DFT results

Fe₃Sn₂ (#166), (0001) plane strained biaxially by +1.5% by PBEsol => DOS within ~0.2 eV of EF 0.560 states/eV per atom, spin polarisation in the vicinity of the Fermi level 11.87 %, highest spin moment of any atom 2.083 μB, energy relative to the unstrained structure 5.794 meV atom⁻¹, mean in-plane normal stress in the tension-positive convention 4.013 GPa; vs observed: unstrained Fe3Sn2 (rhombohedral, R-3m): ordered moment 2.02 μB (for Fe, 4.2 K)